Task: estimate the DFT (PBEsol) result for Hg3ZnS2Te2 (P3m1).
Answer: bulk modulus B0 51 GPa